Task: estimate the LAK ΔSCF on r2SCAN geometries result for an O atom (neighbours Zn at 2.02 Å (which has 4 O), In at 2.13 Å (5 O), In at 2.14 Å (6 O), In at 2.27 Å (6 O)) in amorphous InGaZnO4 (defect-free, quenched sample 2) (remark: not checked against measurements; a learned potential made the glass).
Answer: O 1s core-level shift (CLS) from the mean O binding energy in the pristine film 0.23 eV